Simulation summary

* ZrSn3S4Se4 in P3m1: LAK hole effective mass (harmonic mean over directions) 0.318 m₀
* NbGaC2 in P63mc, no. 186: RPBE (remark: doubtful: the gap is so narrow that the bands may be inverted) hole effective mass (harmonic mean over directions) 0.702 m₀
* Mg4YbSrSb4 in P2/m, no. 10: PBEsol (remark: 4f levels left out) hole effective mass (harmonic mean over directions) 0.194 m₀
* V4SrCs2O12 in P4/mmm, no. 123, +1.5% uniaxial strain along [001]: AM05 hole effective mass (harmonic mean over directions) 2.953 m₀
* ordered HfS1.5Se0.5, two-dimensional crystal: PBEsol hole effective mass (harmonic mean over directions) 0.205 m₀
* Hf2PbBaO6 in P4/mmm, no. 123, at 7.5 GPa: PBEsol (remark: doubtful) hole effective mass (harmonic mean over directions) 1.567 m₀
* Ti2YKO6 in Amm2, no. 38, on the lattice of KYHf2O6: r²SCAN hole effective mass (harmonic mean over directions) 1.578 m₀
* C5SiN8 in I-4, no. 82: PBE (remark: doubtful) hole effective mass (harmonic mean over directions) 1.226 m₀